DFT results

Sr4Ca4SnGe3 [Pm]; vdW-DF-C09; formation energy: -0.77 eV per atom
BiScAl2O6 [R3], neutral Li interstitial, 40-atom cell, from the pure elements; PBE (remark: doubtful: it includes the strain energy of another functional's geometry); formation energy: 1.68 eV
BaSrZrSnO6 [I-4]; r²SCAN (remark: doubtful: two programs disagree under PBEsol); hole mass (harmonic mean over directions): 1.889 m_e
TaMoS4 [P-6m2], As dopant on a S site (As_{S}) (next to 3 Ta), site fraction 1/16; PBE+D3(BJ); density of states within about 0.4 eV of the Fermi level: 0.367 states/eV per atom